DFT-HSE06 run on Cd3HgZn3Te7 in Cm, Al substituting for Zn (site 2 of 3), 1 in 9 finished: theoretical widest gap near the Fermi level = 1.346 eV, theoretical gap between filled and empty levels = 0.000 eV
DFT-r2SCAN run on wurtzite magnesium telluride, P atom occupying a Mg lattice site, 1 in every 24 substituted finished: theoretical widest gap near the Fermi level = 1.042 eV, theoretical gap between filled and empty levels = 1.042 eV [experiment: undoped MgTe (β, wurtzite, P63mc): band gap = 3.49 eV (direct)]
r2SCAN+rVV10 run on (101) Ruddlesden-Popper Fe2Sr3O6 surface in #139, 7.5 Å thick (remark: not the ground state) finished: electron affinity = 3.09 eV
DFT-r2SCAN run on BeZn3Se4 in R3m, (11-20) surface, 7.8 Å film finished: electron affinity = 3.31 eV
BEEF-vdW run on ZnNi8Ir2 in #12, Pt atom occupying an Ir lattice site, 1 in every 6 substituted (remark: doubtful: it includes the strain energy of another functional's geometry) finished: substitution energy = -0.07 eV
DFT-HSE06 run on TlNiO3 (thallium nickelate) in #62, (001) face, 7.8 Å thick finished: largest spin moment on one atom = 1.070 μB
PBEsol+D3 run on (11-20) LiRbGeF6 surface in #149, 10.4 Å thick finished: ionization potential = 6.82 eV
DFT (LDA) run on Cd6Se5Te in #6, Zn atom occupying a Cd lattice site (site 5 of 6), 1 in every 12 substituted (remark: doubtful: it includes the strain energy of another functional's geometry) finished: substitution energy = -0.16 eV
DFT-r2SCAN run on AlTi2C in #160, neutral Al-on-Ti antisite defect (site 1 of 2), 64-atom supercell, referenced to the pure elements finished: formation energy = 1.88 eV
PET-MAD-S 1.6 (machine-learned potential) run on WRb2ClI2Br3 in #42 finished: highest zone-centre vibration of the computed cell = 303.1 cm⁻¹
DFT-PBEsol run on CuIr2Nb, (100) film, ~8 Å thick ({110} of the parent tetragonal lattice), outermost Cu replaced by Ag finished: mean distance to the nearest neighbour = 2.636 Å, height between the outermost atoms = 6.721 Å, distance from a replaced site to the nearest atom of the rest of the film = 2.792 Å
DFT-PBEsol run on Ca2Pd3AgSb4 in P-4m2, neutral Ca vacancy, 30-atom cell finished: density of states within about 0.4 eV of the Fermi level = 0.444 states/eV per atom